{"formula": "In2AlGaS2Te2", "sg": "C2, #5", "xc": "DFT-PBE", "remark": "doubtful: the cell and its end members may not have kept one structure", "mixing enthalpy with respect to C2 InGaSTe and C2 InAlSTe [meV per atom]": 75.25}